Compound; Symmetry; Theory; Result
MnAs2Te4; C2/m, #12; r2SCAN+rVV10; "electron density of states mass 0.37 m_e; effective density of conduction states at 300 K 5.6e+18 per cm³; distance to the next conduction band of its spin 0.08 eV; hole mass 0.87 m_e; hole density of states mass 1.6 m_e; effective density of valence states at 300 K 4.9e+19 per cm³"
Rb2LiSbS4; Fddd; r2SCAN+rVV10; "electron density of states mass 0.60 m_e; effective density of conduction states at 300 K 1.2e+19 per cm³; distance to the next conduction band 0.09 eV; hole mass 1.7 m_e; hole density of states mass 2.9 m_e; effective density of valence states at 300 K 1.2e+20 per cm³"
K3Na2SnP3; Cmce, #64; r2SCAN+rVV10; "electron density of states mass 0.25 m_e; effective density of conduction states at 300 K 3.1e+18 per cm³; distance to the next conduction band 0.21 eV; hole mass 2.3 m_e; hole density of states mass 2.6 m_e; effective density of valence states at 300 K 1e+20 per cm³"
Sr2GdOsO6; C2/m, #12; r2SCAN meta-GGA; "electron density of states mass 1.8 m_e; effective density of conduction states at 300 K 6.1e+19 per cm³; distance to the next conduction band of its spin 0.43 eV; hole mass 3.1 m_e; hole density of states mass 4.7 m_e; effective density of valence states at 300 K 2.5e+20 per cm³"
Rb2HgTe; Fm-3m, #225; r2SCAN+rVV10; "electron density of states mass 2.4 m_e; effective density of conduction states at 300 K 9.3e+19 per cm³; distance to the next conduction band 0.34 eV; hole mass 0.93 m_e; hole density of states mass 3.6 m_e; effective density of valence states at 300 K 1.7e+20 per cm³"
Ba2MnAlS5; Cmc2_1, #36; r2SCAN+rVV10; "electron density of states mass 3.4 m_e; effective density of conduction states at 300 K 1.6e+20 per cm³; distance to the next conduction band of its spin 1.22 eV; hole mass 2.1 m_e; hole density of states mass 4.4 m_e; effective density of valence states at 300 K 2.3e+20 per cm³"
RbCrV2O7; P2/c; r2SCAN+U; "electron density of states mass 7.5 m_e; effective density of conduction states at 300 K 5.1e+20 per cm³; distance to the next conduction band of its spin 0.01 eV; distance to the conduction bottom of the other spin 0.01 eV; hole mass 13 m_e; hole density of states mass 15 m_e"
BaNi2In8O15; Cmc2_1, #36; r2SCAN+U; "electron density of states mass 0.25 m_e; effective density of conduction states at 300 K 3.1e+18 per cm³; distance to the next conduction band of its spin 2.07 eV; hole mass 17 m_e; hole density of states mass 14 m_e; effective density of valence states at 300 K 1.3e+21 per cm³"
Bi2CoO5; C2/c; r2SCAN+U; "electron density of states mass 1.1 m_e; effective density of conduction states at 300 K 3e+19 per cm³; distance to the next conduction band of its spin 0.21 eV; hole mass 1.7 m_e; hole density of states mass 4.1 m_e; effective density of valence states at 300 K 2.1e+20 per cm³"
La2FeAlO6; R-3, #148; r2SCAN+U; "electron density of states mass 5.4 m_e; effective density of conduction states at 300 K 3.1e+20 per cm³; distance to the next conduction band of its spin 0.10 eV; hole mass 3.2 m_e; hole density of states mass 6.4 m_e; effective density of valence states at 300 K 4e+20 per cm³"
ganomalite (Ca5Pb9MnSi9O33); -; r2SCAN+U; "electron density of states mass 9.8 m_e; effective density of conduction states at 300 K 7.7e+20 per cm³; distance to the next conduction band of its spin 0.26 eV; distance to the conduction bottom of the other spin 0.01 eV; hole mass 45 m_e; hole density of states mass 10 m_e"
Ba3Si4P6; P2_1/m, #11; r2SCAN meta-GGA; "electron density of states mass 0.70 m_e; effective density of conduction states at 300 K 1.5e+19 per cm³; distance to the next conduction band 0.39 eV; hole mass 0.58 m_e; hole density of states mass 0.54 m_e; effective density of valence states at 300 K 1e+19 per cm³"
LuScO3; P6_3/mmc, #194; r2SCAN meta-GGA; "electron density of states mass 4.1 m_e; effective density of conduction states at 300 K 2e+20 per cm³; distance to the next conduction band 0.00 eV; hole mass 1.4 m_e; hole density of states mass 1.6 m_e; effective density of valence states at 300 K 5.3e+19 per cm³"
KTiI3; P1, #1; r2SCAN+U+rVV10; "electron density of states mass 11 m_e; effective density of conduction states at 300 K 8.6e+20 per cm³; distance to the next conduction band of its spin 0.38 eV; distance to the conduction bottom of the other spin 0.00 eV; hole mass 5.5 m_e; hole density of states mass 5.8 m_e"
Fr2NaGdF6; Fm-3m, #225; r2SCAN meta-GGA; "electron density of states mass 31 m_e; effective density of conduction states at 300 K 4.3e+21 per cm³; distance to the next conduction band of its spin 0.14 eV; distance to the conduction bottom of the other spin 0.49 eV; hole mass 20 m_e; hole density of states mass 20 m_e"
C8H13NO3S; P2_1, #4; r2SCAN+rVV10; "electron density of states mass 4.3 m_e; effective density of conduction states at 300 K 2.2e+20 per cm³; distance to the next conduction band 0.00 eV; hole mass 5.0 m_e; hole density of states mass 7.6 m_e; effective density of valence states at 300 K 5.2e+20 per cm³"
G-La2Si2O7; P2_1/c, #14; r2SCAN meta-GGA; "electron density of states mass 11 m_e; effective density of conduction states at 300 K 9.1e+20 per cm³; distance to the next conduction band 0.00 eV; hole mass 7.5 m_e; hole density of states mass 13 m_e; effective density of valence states at 300 K 1.2e+21 per cm³"
NbVO4; I4_1/a, #88; r2SCAN+U; "electron density of states mass 4.1 m_e; effective density of conduction states at 300 K 2.1e+20 per cm³; distance to the next conduction band of its spin 0.00 eV; distance to the conduction bottom of the other spin 0.31 eV; hole mass 2.3 m_e; hole density of states mass 3.4 m_e"
Be3Al2Si6O18 beryl; -; r2SCAN meta-GGA; "electron density of states mass 0.54 m_e; effective density of conduction states at 300 K 9.9e+18 per cm³; distance to the next conduction band 1.62 eV; hole mass 2.5 m_e; hole density of states mass 4.0 m_e; effective density of valence states at 300 K 2e+20 per cm³"
MgCN2; P6_3/mmc, #194; r2SCAN meta-GGA; "electron density of states mass 1.9 m_e; effective density of conduction states at 300 K 6.7e+19 per cm³; distance to the next conduction band 1.20 eV; hole mass 1.9 m_e; hole density of states mass 3.4 m_e; effective density of valence states at 300 K 1.5e+20 per cm³"
Ra2CaPoO6; Fm-3m, #225; r2SCAN meta-GGA; "electron density of states mass 0.46 m_e; effective density of conduction states at 300 K 7.7e+18 per cm³; distance to the next conduction band 3.71 eV; hole mass 2.6 m_e; hole density of states mass 10 m_e; effective density of valence states at 300 K 8.2e+20 per cm³"
Ba2LaUS6; P2_1/c, #14; r2SCAN+rVV10; "electron density of states mass 6.9 m_e; effective density of conduction states at 300 K 4.6e+20 per cm³; distance to the next conduction band of its spin 0.00 eV; hole density of states mass 25 m_e; effective density of valence states at 300 K 3.2e+21 per cm³; distance to the next valence band of its spin 0.00 eV"
SrBiMnSbO6; Pc, #7; r2SCAN+U; "electron density of states mass 1.5 m_e; effective density of conduction states at 300 K 4.4e+19 per cm³; distance to the next conduction band of its spin 0.16 eV; hole mass 6.8 m_e; hole density of states mass 8.0 m_e; effective density of valence states at 300 K 5.6e+20 per cm³"
Pb2V3O9; Cc; r2SCAN+U; "electron density of states mass 5.5 m_e; effective density of conduction states at 300 K 3.2e+20 per cm³; distance to the next conduction band of its spin 0.11 eV; hole mass 22 m_e; hole density of states mass 8.2 m_e; effective density of valence states at 300 K 5.9e+20 per cm³"